According to PET-OMat-S (machine-learned potential), a neutral magnesium-on-zinc antisite defect in monoclinic ZnCd2MgO4 [Pm, No. 6] (32-atom supercell, referenced to the pure elements) has an E_f of -2.40 eV.
According to DFT (PBEsol), a neutral zinc vacancy defect in trigonal ZnMn2Te3 [P-3m1, No. 164] (24-atom supercell, referenced to the pure elements) has an E_f of -0.28 eV.
At the WC level, a neutral W vacancy in WTiC2 [R-3m] (28-atom cell, from the pure elements) (remark: doubtful: it includes the strain energy of another functional's geometry) shows an E_f of 3.60 eV.
According to AM05, a neutral tantalum vacancy defect in tetragonal TaSTe [I-4m2, No. 119] (24-atom supercell, referenced to the pure elements) (remark: doubtful: it includes the strain energy of another functional's geometry) has an E_f of 2.46 eV.
According to DFT-LDA, a neutral Te vacancy (site 2 of 3) in W4Se5Te3 [Pm] (24-atom cell, from the pure elements) (remark: doubtful: it includes the strain energy of another functional's geometry) has an E_f of 2.97 eV.
According to PET-OMat-S (machine-learned potential), a neutral gallium vacancy defect (next to 2 N) in monoclinic AlGa3N2P2 [Cm, No. 8] (32-atom supercell, referenced to the pure elements) has an E_f of 3.39 eV.
At the DFT (PBE) level, a neutral Mg vacancy in MgCdS2 [P3m1] (36-atom cell, from the pure elements) shows an E_f of 5.84 eV.
According to optB88-vdW, a neutral zirconium-on-nickel antisite defect (16-fold site) in cubic Ni5Zr [F-43m, No. 216] (24-site supercell, μ_Zr at the Zr-rich limit) (remark: doubtful: it includes the strain energy of another functional's geometry) has an E_f of -0.70 eV.
At the DFT-LDA level, a neutral oxygen interstitial defect in hexagonal boron phosphide [P-6m2, No. 187] (36-site supercell, μ_P at the P-rich limit) (remark: doubtful: it includes the strain energy of another functional's geometry) shows an E_f of -1.72 eV.
According to r2SCAN+rVV10, a neutral In interstitial in InAl2Sb3 [P3m1] (36-atom cell, from the pure elements) (remark: doubtful: it includes the strain energy of another functional's geometry) has an E_f of 2.18 eV.
At the SevenNet-0+D3(BJ) (machine-learned potential) level, a neutral tellurium vacancy defect in trigonal MoWS3Te [P3m1, No. 156] (24-atom supercell, referenced to the pure elements) shows an E_f of 1.48 eV.
According to MACE-MPA-0 (machine-learned potential), a neutral oxygen vacancy defect in a sheet of Bi2OS2 (20-atom supercell, referenced to the pure elements) has an E_f of 3.30 eV.